Calculated properties

Crystal & Space group & System & Theory & Result \\
\hline
K$_{2}$TeS$_{3}$ & P2$_{1}$/c & - & HSE06 & calculated minimum vertical gap between the valence and conduction bands 3.36 eV \\
Ta$_{2}$Bi$_{4}$O$_{11}$ & P$\bar{1}$ & - & Boltzmann equation in r2SCAN & off-diagonal share of the lattice thermal conductivity at room temperature from r2SCAN Boltzmann transport 50.65 %; max-to-min anisotropy ratio of the phonon thermal conductivity at room temperature from r²SCAN BTE calculations 1.59; 300 K lattice thermal conductivity (LTC) in the lowest-κ direction from r2SCAN Boltzmann transport calculations 1.20 W m⁻¹ K⁻¹; mean relative phonon linewidth at room temperature (BTE, r2SCAN) 6.10 %; avg. lattice thermal conductivity (LTC) at room temperature with the r2SCAN meta-GGA 1.55 W m⁻¹ K⁻¹ \\
BiSbS$_{3}$ & Pnma & - & r2SCAN+rVV10 & volumetric mass density 5.72 g/cm3; energy relative to competing phases 2 meV atom⁻¹; cohesive energy per atom 3.30 eV atom⁻¹ \\
(0001) Mo$_{2}$TeS$_{3}$ surface & P3m1 & - & r2SCAN+rVV10 & surface energy σ 0.2 J m-2 \\
Ir$_{2}$Y$_{5}$O$_{12}$ & C2/m & - & r²SCAN & E$_{f}$ -2.9 eV atom⁻¹ \\
α-TaBiO$_{4}$ & - & - & AMSET without the carriers' screening of phonons (r2SCAN's bands fitted to HSE06's, with spin-orbit coupling) & hole mobility at 600 K (AMSET) 1 cm2/V·s; AMSET power factor S²σ at optimal hole doping at 600 K 3.3 μW/(cm K²); p-type Seebeck coefficient S (10¹⁹ cm⁻³, 600 K, AMSET) 542 uV/K; peak p-type ZT at 600 K with an assumed lattice thermal conductivity 0.18; AMSET hole mobility along the second-best axis at 600 K 1 cm2/V·s; hole POP scattering rate at 600 K (undoped crystal) 593.0 per ps \\
Ni2Si & P-62m & (0001) surface, no spin & r²SCAN & surface energy σ 2.1 J m-2 \\
ThNi2P2 & P4/nmm & - & r2SCAN+rVV10 & B$_{0}$ 172 GPa \\
ThOTe & P4/nmm & - & r²SCAN & total magnetic moment per atom 0.0 μB/atom \\
Zn$_{2}$MgSe$_{3}$ & Cc & - & r2SCAN's bands fitted to HSE06's (with spin-orbit coupling) & input bandgap (HSE06+SOC) 2.71 eV \\
CoMn$_{8}$ & I4/mmm & - & r²SCAN & largest atomic magnetic moment 3.79 Bohr magnetons; μ$_{0M}$ 0.00 T; Fermi-level spin polarization magnitude 0.00 % \\
Sb3TeS2 & P-3m1 & - & r2SCAN+D4, with independent particles & imaginary part of the film's refractive index at 193 nm 1.63; thin-film refractive index (n) at λ = 193 nm 0.92 \\